| formula | symmetry | case | theory | remark | compression modulus [GPa] |
|---|---|---|---|---|---|
| monoclinic Y₄Sc₂C₃ | No. 12 | - | PET-MAD-S 1.6 (machine-learned potential) | - | 47 |
| Ga3BNAs3 | Cm | - | DFT-PBEsol | - | 84 |
| ScZn2 | P-62m | - | DFT-PBEsol | - | 89 |
| BiAsSeTe2 | P2/m | - | rVV10 | - | 35 |
| tetragonal Pt₄Cu | No. 139 | - | DFT-PBEsol | - | 262 |
| tetragonal Ir₅Co | No. 123 | - | PET-OMat-S (machine-learned potential) | - | 300 |
| hexagonal ScTi | No. 187 | superlattice, 1/1 stacking | DFT-PBEsol | - | 82 |
| ZnAlPTe | R3m | - | DFT-PBEsol | - | 66 |
| cubic LiYPtPb | No. 216 | - | DFT-PBEsol | - | 94 |
| Ta2CuRuNi2Ga2 | C222 | - | PET-OMat-S (machine-learned potential) | - | 188 |
| tetragonal SrPd₂P₄ | No. 139 | - | PET-OMat-S (machine-learned potential) | - | 93 |
| monoclinic ordered Ba₀.₅Ca₀.₅I₀.₂₅Br₁.₇₅ | No. 8 | - | PET-OMat-S+D3(BJ) (machine-learned potential) | - | 12 |
| tetragonal SrBe₂As₂ | No. 139 | - | PET-MAD-S 1.6 (machine-learned potential) | - | 64 |
| tetragonal In₂SnTe | No. 122 | - | DFT-PBEsol | - | 36 |
| orthorhombic Sn₂OFI | No. 67 | - | DFT-PBEsol | - | 41 |
| CdIr2Sn2 | P-3m1 | - | MACE-MPA-0 (machine-learned potential) | - | 114 |
| monoclinic ordered Al₀.₅In₁.₅SiS | No. 5 | - | DFT-PBEsol | - | 56 |
| tetragonal MgLa₂InN | No. 123 | - | PET-OMat-S (machine-learned potential) | - | 64 |
| trigonal Hf₂TaSe₂Te₄ | No. 156 | - | rVV10 | - | 34 |
| trigonal Sc₃N₂ | No. 164 | - | PET-OMAD-S (machine-learned potential) | - | 125 |
| Fe6Co4NiPd | C2/m | - | DFT (r2SCAN) | doubtful: it relaxed to a cell whose proportions differ from the given one's by over 8% | 193 |
| trigonal ReSSe | No. 156 | - | rVV10 | - | 37 |
| trigonal Sc₃As₂Bi | No. 164 | - | DFT (r2SCAN) | - | 81 |
| orthorhombic FrCs₃Br₄Cl₄ | No. 38 | - | DFT-PBEsol | - | 9 |